Simulation summary

Calculations on neutral v_O (3-fold site) in PdAgO₃ (Cmmm) (30-atom cell) with DFT-r2SCAN (remark: doubtful: the average over energy may be far from the value at the Fermi level itself, and can even change the other way) yield a density of states within about 0.4 eV of the Fermi energy of 0.393 states/eV per atom.
Calculations on neutral Pd_Ru in Zr₄RuPd (P4/mmm) (24-atom cell) with r2SCAN+SOC yield a density of states within about 0.4 eV of the Fermi energy of 0.744 states/eV per atom.
With M06-SX, we obtain for BeAg2SnTe4 (I-42m) (remark: doubtful: the average over energy may be far from the value at the Fermi level itself, and can even change the other way) a density of states within about 0.4 eV of the Fermi energy of 0.029 states/eV per atom.
Calculations on NiAs-type TiSe with HSE12s yield a density of states within about 0.4 eV of the Fermi energy of 0.421 states/eV per atom.
With DFT-HSE06, we obtain for AgSn2TeSe3 (R-3m) a density of states within about 0.4 eV of the Fermi energy of 0.356 states/eV per atom.
With r2SCAN+rVV10, we obtain for Pd_Ir (next to 4 In and 8 Ir) in Ir₆InAl (P4/mmm) (1 in 24) a density of states within about 0.4 eV of the Fermi energy of 0.906 states/eV per atom.
With DFT-PBEsol, we obtain for Fe₃RuGa₂ (P1) (remark: doubtful: it relaxed to a cell whose proportions differ from the given one's by over 8%) a density of states within about 0.4 eV of the Fermi energy of 0.897 states/eV per atom, a spin polarisation near the Fermi level of -26.76 %, a largest atomic spin magnetic moment of 2.485 Bohr magnetons and an energy relative to the composition-weighted average of Fe₂Ga and Ru₂Ga in their Cmcm forms of 37.16 meV per atom.
Calculations on Ir₅In₃ (Cmmm) with r2SCAN+SOC yield a density of states within about 0.4 eV of the Fermi energy of 0.811 states/eV per atom.
Calculations on Cd_Ag in Ca₂AgAl₇ (P4̄m2) (1 in 4) with DFT-HSE06 yield a density of states within about 0.4 eV of the Fermi energy of 0.199 states/eV per atom.
With optB88-vdW, we obtain for Cd substituting for Al in Pt4Pd3Al (C2/m) (1 in 4) a density of states within about 0.4 eV of the Fermi energy of 1.015 states/eV per atom.
Calculations on neutral Hᵢ in SrCoSeO₆ (P312) (27-atom cell) with DFT-r2SCAN yield a density of states within about 0.4 eV of the Fermi energy of 0.212 states/eV per atom, a spin polarisation near the Fermi level of -42.86 %, a total magnetization of the cell of 2 Bohr magnetons and a largest atomic spin magnetic moment of 0.723 Bohr magnetons.
With DFT-r2SCAN, we obtain for Ba_La in MgLaCu₂Al (I4̄m2) (1 in 5) a density of states within about 0.4 eV of the Fermi energy of 0.693 states/eV per atom.
Calculations on Ti2CoNiGe2 (Pmc21) with DFT-r2SCAN yield a density of states within about 0.4 eV of the Fermi energy of 0.680 states/eV per atom.
Calculations on neutral Oᵢ in FeIrGa (P6̄2m) (27-atom cell) with SCAN+rVV10 yield a density of states within about 0.4 eV of the Fermi energy of 0.441 states/eV per atom, a spin polarisation near the Fermi level of -18.28 %, a total magnetization of the cell of 30.82 Bohr magnetons and a largest atomic spin magnetic moment of 3.209 Bohr magnetons.
Calculations on a neutral Sr vacancy in SrTiPt2Al (I-4m2) (25-atom cell) with r2SCAN+D3(BJ) yield a density of states within about 0.4 eV of the Fermi energy of 0.853 states/eV per atom.
With DFT-r2SCAN, we obtain for neutral Sb_Ti in TiNb₂Sb (P4₂/mmc) (32-atom cell) a density of states within about 0.4 eV of the Fermi energy of 0.816 states/eV per atom.
With DFT-HSE06, we obtain for neutral v_Mo in Zr₃MoRh₂ (P4/mmm) (24-atom cell) a density of states within about 0.4 eV of the Fermi energy of 0.554 states/eV per atom.
Calculations on neutral Se_Hf in HfPtSe₂Te₂ (P3̄m1) (24-atom cell) with DFT-r2SCAN (remark: doubtful) yield a density of states within about 0.4 eV of the Fermi energy of 0.201 states/eV per atom.
Calculations on Lu substituting for Y in CaYIr4 (F-43m) (1 in 4) with vdW-DF-cx yield a density of states within about 0.4 eV of the Fermi energy of 0.791 states/eV per atom.
Calculations on neutral Au_Pt (site 1 of 2) in Pt₄AuZn₁₀ (C2/m) (45-atom cell) with SG4 yield a density of states within about 0.4 eV of the Fermi energy of 0.330 states/eV per atom.
With v2-sregTM, we obtain for Fe₂MnGeN (I4/mcm) a density of states within about 0.4 eV of the Fermi energy of 0.834 states/eV per atom, a spin polarisation near the Fermi level of 19.50 % and a largest atomic spin magnetic moment of 2.086 Bohr magnetons.
With GAM, we obtain for Mn_Ni in HfZrNi₂Ge₄ (P4mm) (1 in 8) a density of states within about 0.4 eV of the Fermi energy of 0.592 states/eV per atom.
With mBEEF, we obtain for Ag₂NiO₂ (R3̄m) a density of states within about 0.4 eV of the Fermi energy of 0.360 states/eV per atom and a largest atomic spin magnetic moment of 0.841 Bohr magnetons.
With PBEsol+SOC, we obtain for Sn_Mn in MnAl (Pm3̄m) (1 in 16) a density of states within about 0.4 eV of the Fermi energy of 1.082 states/eV per atom and a magnitude of the largest atomic orbital magnetic moment of 0.046 Bohr magnetons.